Compound, Symmetry, Case, Method, Remark, Result
Os4 S3 Sb4 Te1, P1, -, HSE, -, volume 19 Å³ per atom
La2 Mo1 O6, I41/acd, "Pt substituting for Mo (Pt_Mo), 1 out of 4", r²SCAN, doubtful: a label or description may not fit the structure that was computed, mean distance from the doped site to its 4 nearest neighbours 1.887 Å
Au2 Nb9 Pd25, Immm, middle pair, HSE, -, density of states within about 0.4 eV of the Fermi level 0.381 states/eV per atom
In3GaAl4As8, Pm, "neutral In-on-Al antisite (site 2 of 4), 32-atom cell, from the pure elements", PBEsol+D3(BJ), doubtful: it includes the strain energy of another functional's geometry, formation energy 0.3 eV
C1 Se1 Ti1 Zr1, P63mc, -, PBEsol+DMFT, -, largest lasting moment of a d shell in the paramagnet 0.084 μB; largest instantaneous moment of a d shell 1.549 μB
Ir1 Pt1 W2, P4/mmm, -, r²SCAN, -, lattice constant a 2.736 Å; lattice constant c 8.055 Å
Ge1 Si4 Sn1, P-3m1, "neutral antisite Si on the Sn sublattice (Si_Sn), 36-site supercell", vdW-DF3-opt1, -, density of states within about 0.4 eV of the Fermi level 0.098 states/eV per atom
Mn5Si3, P63/mcm, -, r²SCAN, -, density of states within about 0.4 eV of the Fermi level 0.928 states/eV per atom
Co1 Fe1 Ga2 Hf2 Ir2, P-4m2, -, SevenNet-0 (machine-learned potential), -, elastic constant C44 29.74 GPa; Poisson's ratio (Hill average) 0.462
Sn2 Ta1 (101), I4/mcm, film 8.6 angstroms in thickness, MS-PBEl, -, density of states within about 0.2 eV of the Fermi level 0.524 states/eV per atom
GeSiCSn, Pm, "neutral C vacancy (next to 1 Si), 32-atom cell, from the pure elements", r²SCAN+SOC, doubtful: it includes the strain energy of another functional's geometry, formation energy 0.0 eV
F6 Mn2 Sr1 (010), C2/m, film 4.1 angstroms in thickness, HSE, not the ground state, ionization energy 6.7 eV